Calculations on the (101̄) facet of Ta-Nb-W compound Ta₈Nb₃W₂ [P1̄] with r2SCAN yield a surface formation energy of 2.91 J/m².